Computed values

Task: estimate the r2SCAN+rVV10 shifted to the HSE06 gap result for lithium thallium copper sulfide (LiTl₂CuS₂) (Ibam, no. 72).
Answer: n_a(589 nm) 3.95, real part of the refractive index for E ∥ b at 589 nm 3.71 and RI at 589 nm (along c) 4.19

Task: estimate the r2SCAN shifted to the HSE06 gap result for lithium yttrium bismuth sulfide (Li₂YBiS₄) (P2/m, no. 10).
Answer: refractive index at 589 nm nearly parallel to a* 2.77, real part of the refractive index for E ∥ b at 589 nm 2.93 and n (λ = 589 nm, E at 10° to c) 2.93